Computed values

* Bi4Te2S (R-3m): r²SCAN+D4 E_form -0.2 eV/atom